DFT results

| Compound | Symmetry | System | Theory | Remark | Result | experiment |
|---|---|---|---|---|---|---|
| Ga3P2Sb | P3m1, trigonal | - | PBE+D3 | - | DOS within ~0.4 eV of EF 0.052 states/eV per atom | - |
| Ni2MnIn | Fm-3m, cubic | neutral In-on-Ni antisite defect (In_{Ni}), 32-atom cell | DFT-PBE | - | DOS within ~0.4 eV of EF 0.655 states/eV per atom; spin polarization around the Fermi energy -29.88 %; total magnetic moment per cell 33.43 Bohr magnetons; largest local spin magnetic moment μ_spin 3.576 Bohr magnetons | - |
| SrZn2Sb2 | P-3m1, trigonal | - | DFT-r2SCAN | - | DOS within ~0.4 eV of EF 0.033 states/eV per atom | - |
| Ge2InSbTe5 | P3m1 | neutral Sb vacancy, 36-atom cell | optB88-vdW | doubtful | DOS within ~0.4 eV of EF 0.315 states/eV per atom | - |
| Mn3Si | Fm-3m | - | DFT-r2SCAN | doubtful | DOS within ~0.4 eV of EF 0.614 states/eV per atom; spin polarization around the Fermi energy -39.59 % | - |
| zinc-blende GaBi | - | - | PBE+D3 | - | DOS within ~0.4 eV of EF 0.128 states/eV per atom | - |
| TaWSe4 | P-6m2, hexagonal | substitutional Sb impurity at the Se site (Sb_{Se}) (next to 3 W), 1 in 16 | PBE+D3(BJ) | doubtful | DOS within ~0.4 eV of EF 0.508 states/eV per atom | - |
| HfZrTiN3 | P3m1, trigonal | neutral vacant N site (Va_{N}) (next to 3 Hf and 3 Zr), 24-atom cell | DFT-PBEsol | - | DOS within ~0.4 eV of EF 0.384 states/eV per atom | - |
| α-Fe | - | - | revPBE | - | DOS within ~0.4 eV of EF 0.916 states/eV per atom; spin polarization around the Fermi energy 33.85 %; largest local spin magnetic moment μ_spin 2.226 Bohr magnetons | ordered moment 2.18 μB (for Fe, spin moment, 3d plus 4s, neutron diffraction) |
| ordered AgMg1.5Zn0.5 | P63/mmc, hexagonal | - | DFT (LDA) | - | DOS within ~0.4 eV of EF 0.251 states/eV per atom | - |
| TaRuN | P4/nmm | neutral Ru vacancy, 24-atom cell | LAK | - | DOS within ~0.4 eV of EF 0.433 states/eV per atom | - |
| MgNi4S8 | R-3m, rhombohedral | neutral vacant Ni site (Va_{Ni}) (site 2 of 2), 26-atom cell | DFT-r2SCAN | - | DOS within ~0.4 eV of EF 0.477 states/eV per atom | - |
| (100) IrNiGe2 surface | Pmn21, orthorhombic | 7.2 Å film | DFT-PBEsol | - | DOS within ~0.4 eV of EF 0.569 states/eV per atom | - |
| ZrTi2N3 | P-3m1 | - | DFT-PBE | - | DOS within ~0.4 eV of EF 0.391 states/eV per atom | - |
| zinc-blende Sn0.5Ge0.5 | - | - | DFT-PBE | - | DOS within ~0.4 eV of EF 0.074 states/eV per atom | - |
| Lu2CoGa8 | P4/mmm, tetragonal | substitutional Al impurity at the Ga site (Al_{Ga}) (site 1 of 3), 12.5% Al | WC | - | DOS within ~0.4 eV of EF 0.350 states/eV per atom | - |
| Ti4In2CN | P-3m1 | - | DFT (LDA) | - | DOS within ~0.4 eV of EF 0.421 states/eV per atom | - |
| HfSeTe | P3m1, trigonal | neutral O at an interstitial site (O_{i}), 27-atom cell | PBE+D3(BJ) | - | DOS within ~0.4 eV of EF 0.184 states/eV per atom | - |
| LaAuGe | P63mc, hexagonal | substitutional Al impurity at the Ge site (Al_{Ge}), 25% Al | LDA (VWN) | - | DOS within ~0.4 eV of EF 0.567 states/eV per atom | - |
| ordered Sn0.5Si2.5C | P-42m, tetragonal | - | DFT-PBEsol | - | DOS within ~0.4 eV of EF 0.378 states/eV per atom; highest Γ-point phonon frequency of the simulation cell 839.7 cm-1 | - |
| rock-salt NbC | - | neutral vacant C site (Va_{C}), 32-atom cell | WC | - | DOS within ~0.4 eV of EF 0.383 states/eV per atom | - |
| rhombohedral MoB2 | - | - | DFT-r2SCAN | - | DOS within ~0.4 eV of EF 0.280 states/eV per atom | - |
| TaMoS3Se | P3m1, trigonal | neutral Se-on-S antisite defect (Se_{S}) (site 2 of 3), 24-atom cell | DFT-PBEsol | doubtful | DOS within ~0.4 eV of EF 0.345 states/eV per atom | - |
| Ga3AsSb2 | P3m1, trigonal | substitutional Zn impurity at the Ga site (Zn_{Ga}) (next to 4 Sb), 1 in 12 | DFT-PBE | - | DOS within ~0.4 eV of EF 0.140 states/eV per atom | - |
| La3Si3Sb | P-6m2 | neutral Si-on-Sb antisite, 28-atom cell | DFT-PBE | - | DOS within ~0.4 eV of EF 0.469 states/eV per atom | - |
| RuWO5 | Amm2, orthorhombic | substitutional F impurity at the O site (F_{O}) (next to 2 Ru and 1 W), 10% F | DFT-PBEsol | - | DOS within ~0.4 eV of EF 0.227 states/eV per atom | - |
| Mo3Nb2VS12 | - | sheet | DFT-r2SCAN | doubtful | DOS within ~0.4 eV of EF 0.419 states/eV per atom | - |
| TaMo3N4 | P-6m2, hexagonal | substitutional C impurity at the N site (C_{N}) (next to 3 Mo and 3 Ta), 25% C | DFT-PBE | - | DOS within ~0.4 eV of EF 0.349 states/eV per atom | - |
| Cu2Al3 | P-3m1 | Sn substituting for Al (11-fold site), 16.7% Sn | optB88-vdW | - | DOS within ~0.4 eV of EF 0.332 states/eV per atom | - |
| GeSi2C2Sn | P3m1, trigonal | substitutional Bi impurity at the Sn site (Bi_{Sn}) (site 2 of 2), 16.7% Bi | DFT-PBE | - | DOS within ~0.4 eV of EF 0.133 states/eV per atom | - |
| Ni4AgCuSn2 | R-3m, rhombohedral | substitutional Mn impurity at the Ni site (Mn_{Ni}) (next to 3 Ag, 1 Cu, 6 Ni and 4 Sn), 25% Mn | PBE+D2 | - | DOS within ~0.4 eV of EF 0.631 states/eV per atom; spin polarization around the Fermi energy -21.83 %; total magnetic moment per cell 3.788 Bohr magnetons; largest local spin magnetic moment μ_spin 3.464 Bohr magnetons | - |
| TaW2MoS8 | Pmm2, orthorhombic | substitutional As impurity at the S site (As_{S}) (next to 2 Ta and 1 W), 1 in 16 | PBE+D3(BJ) | - | DOS within ~0.4 eV of EF 0.286 states/eV per atom | - |